Calculated properties

At the HSEsol level, rhombohedral Lu₂N (lutetium nitride) [R3̄m, no. 166] shows an elastic stiffness coefficient c13 of 36.75 GPa, an elastic stiffness coefficient c33 of 196.0 GPa, an elastic stiffness coefficient c44 of 29.14 GPa, a Poisson's ratio ν_H in the Hill approximation of 0.285, a longitudinal wave velocity of the polycrystalline aggregate of 3.944 km/s and a speed of sound (shear waves, polycrystal) of 2.161 km/s.
At the DFT-PBEsol level, tetragonal intermetallic RuIrGa₂ [P4/mmm, no. 123] shows an elastic stiffness coefficient c13 of 172.7 GPa, an elastic stiffness coefficient c33 of 364.4 GPa, an elastic stiffness coefficient c44 of 105.4 GPa, an unscreened plasma energy averaged over polarisation directions of 6.459 eV, an ab-plane unscreened plasma frequency of 6.522 eV and a Drude plasma energy ħω_p along the c axis of 6.330 eV.